Computed values

According to HSE06 on r2SCAN+rVV10 geometries, a rutile TiO2 supercell (8 formula units) with 3 Ce substituting for Ti (single quasirandom supercell with C2 symmetry at zero stress) (remark: not checked against measurements) has a theoretical band-gap energy of 3.54 eV.

According to DFT (LDA), zb-AlN with 18.8% of the cations replaced by Ca and 6.25% of the N sites left vacant for charge compensation (stress-free, Al39Ca9N45 SQS supercell, one configuration) (remark: the same calculation in HSE06 missed its lab check) has a theoretical band-gap energy (counting any defect levels) of 1.26 eV.

According to r2SCAN+rVV10, rock salt Al0.75Sc0.25N with Ca on 2.08% of the cation sites and Hf on 2.08% of the cation sites (stress-free, one quasi-random Al34Sc12HfCaN48 cell) (remark: the same calculation in HSE06 missed its lab check) has a theoretical band-gap energy (counting any defect levels) of 1.80 eV.

According to HSE06 on r2SCAN+rVV10 geometries, zinc blende GaN with Lu on 4.17% of the cation sites (stress-free, one quasi-random Ga46Lu2N48 cell) (remark: this method missed its lab check) has a theoretical band-gap energy (counting any defect levels) of 3.10 eV.

According to DFT-HSE06, vacancy-compensated Ba-doped Pca2₁ HfO2, Ba on 9.38% of cation sites and vacancies on 4.69% of O sites (stress-free, Hf29Ba3O61 SQS supercell, one configuration) (remark: not checked against measurements; a more distorted form of the stress-free polar phase is lower) has a theoretical band-gap energy (counting any defect levels) of 5.12 eV.

At the r2SCAN+rVV10 level, vacancy-compensated Nd-doped Pca2₁ HfO2, Nd on 6.25% of cation sites and vacancies on 1.56% of O sites (film orientation (001), +2% biaxial strain, Hf30Nd2O63 simulation cell, one quasi-random structure) (remark: not checked against measurements; 4f levels left out) shows a theoretical band-gap energy (counting any defect levels) of 3.84 eV.

According to DFT-HSE06, monoclinic P21/c HfO2 co-doped with In (3.12%) and Nb (3.12%) on the cation sublattice (stress-free, Hf30InNbO64 SQS supercell, one configuration) (remark: not checked against measurements) has a theoretical band-gap energy (counting any defect levels) of 4.59 eV.

At the HSE06 on r2SCAN+rVV10 geometries level, Er-substituted m-phase ZrO2 (P21/c) with an Er cation fraction of 18.8% and a compensating O-vacancy fraction of 4.69% (stress-free, Zr26Er6O61 SQS supercell, one configuration) (remark: not checked against measurements; 4f levels left out) shows a theoretical band-gap energy (counting any defect levels) of 5.12 eV.

According to r2SCAN+rVV10, vacancy-compensated Sc-doped Pca2₁ HfO2, Sc on 6.25% of cation sites and vacancies on 1.56% of O sites (coherent with the (001) plane of the polar phase at -3% biaxial strain, in its own most stable orientation, one SQS supercell (Hf30Sc2O63)) (remark: not checked against measurements) has a theoretical band-gap energy (counting any defect levels) of 3.89 eV.

According to HSE06 on r2SCAN+rVV10 geometries, Ge-alloyed anatase TiO2 with 1 Ge on the Ti sublattice per 16 formula units (P-4m2, stress-free) (remark: not checked against measurements) has a theoretical band-gap energy of 3.68 eV.

According to HSE06 on r2SCAN+rVV10 geometries, the 8-formula-unit cell of α-PbO2-phase TiO2 containing 1 Ga and 1 P in place of Ti atoms (most stable of the configurations tested, unstressed, P1 space group) (remark: not checked against measurements; the α-PbO2-type cell is partly reconstructed; the α-PbO2-type cell's phonons weren't tested) has a theoretical band-gap energy of 4.15 eV.

At the HSE06 on r2SCAN+rVV10 geometries level, wurtzite Al0.67Sc0.33N with 12.5% Y on the cation sublattice (stress-free, Al26Sc16Y6N48 SQS supercell, one configuration) (remark: this method missed its lab check) shows a theoretical band-gap energy (counting any defect levels) of 4.23 eV.

At the r2SCAN+rVV10 level, zinc- and vanadium-codoped wurtzite AlN, with 16.7% and 8.33% of cation sites occupied, respectively (zero external stress, single Al36Zn8V4N48 SQS cell, concerted ferroelectric switching via layered hexagonal geometry) (remark: a structure wasn't relaxed in its final electronic state; a structure has almost no gap, so the k-mesh may be too coarse) shows a theoretical band-gap energy (at the transition state) of 0.00 eV.

According to HSE06 on r2SCAN+rVV10 geometries, hexagonal AlN (layered, basal planes fixed flat) with 12.5% Be cation-site occupancy and a compensating N-site vacancy fraction of 4.17% (stress-free, Al42Be6N46 SQS supercell, one configuration) (remark: this method missed its lab check) has a theoretical band-gap energy (counting any defect levels) of 2.26 eV.

At the HSE06 on r2SCAN+rVV10 geometries level, gadolinium-doped tetragonal HfO2 (space group P42/nmc) with Gd on 6.25% of its cation sites and compensating vacancies on 1.56% of its O sites (coherent with the (111) plane of the polar phase at -2% biaxial strain, in its own most stable orientation, one SQS supercell (Hf30Gd2O63)) (remark: not checked against measurements; the tetragonal cell is distorted, and is tetragonal only on average; 4f levels left out) shows a theoretical band-gap energy (counting any defect levels) of 5.96 eV.

At the r2SCAN+rVV10 level, Al:ZrO2 in the antipolar Pbca phase, 6.25 cation% Al, with compensating V_O on 1.56% of O sites (coherent with the (001) plane of the polar phase at +1% biaxial strain, in its own most stable orientation, one SQS supercell (Zr30Al2O63)) (remark: not checked against measurements) shows a theoretical band-gap energy (counting any defect levels) of 4.10 eV.

According to DFT (LDA), calcium- and hafnium-codoped wurtzite GaN, with 25% and 25% of cation sites occupied, respectively (stress-free, Ga24Ca12Hf12N48 SQS supercell, one configuration) (remark: the same calculation in HSE06 missed its lab check) has a theoretical band-gap energy (counting any defect levels) of 1.47 eV.

According to DD-PBE0 on r2SCAN+rVV10 geometries, Ruddlesden-Popper Sr3Ti2O7 with 1 La for Sr and 1 Na for Sr in 2 formula units (lowest arrangement found, stress-free, space group P1) (remark: not checked against measurements) has a theoretical band-gap energy of 3.82 eV.

At the DFT (LDA) level, layered hexagonal AlN co-doped with 4.17 cat% Ca and 2.08 cat% V, held flat (stress-free, Al45Ca2VN48 SQS supercell, one configuration) (remark: the same calculation in HSE06 missed its lab check) shows a theoretical band-gap energy (counting any defect levels) of 0.61 eV.

According to HSE06 on r2SCAN+rVV10 geometries, layered hexagonal AlN co-doped with 8.33 cat% Ca and 8.33 cat% Ti, held flat (stress-free, Al40Ca4Ti4N48 SQS supercell, one configuration) (remark: this method missed its lab check) has a theoretical band-gap energy (counting any defect levels) of 2.38 eV.

At the G0W0@PBEsol on r2SCAN+rVV10 geometries level, TiO2 crystallized in the anatase phase (biaxially strained (112) film, ε = -2%, space group C2/c) (remark: not checked against measurements) shows a theoretical band-gap energy of 3.85 eV.

According to DFT (LDA), Al-doped rutile TiO2 with 2 Al replacing Ti and 1 O vacancy per 16 formula units (lowest arrangement found, (101) film strained 50% of the way to the lattice of MoO2, space group P1) (remark: not checked against measurements; the rutile cell can't hold a distortion that may lower it; for one orientation of the dopants) has a theoretical band-gap energy of 2.02 eV.

According to RPBE//rev-vdW-DF2, MoO2Br2 in Cc (remark: has imaginary modes; on a k-mesh that can miss the band edges) has a theoretical band-gap energy of 1.20 eV.

According to DFT-HSE06, Si/Ce co-doped tetragonal HfO2 (P42/nmc) with 6.25% Si and 6.25% Ce on the cation sites (stress-free, Hf28Si2Ce2O64 SQS supercell, one configuration) (remark: not checked against measurements; the tetragonal cell is distorted, and is tetragonal only on average) has a theoretical band-gap energy (counting any defect levels) of 4.14 eV.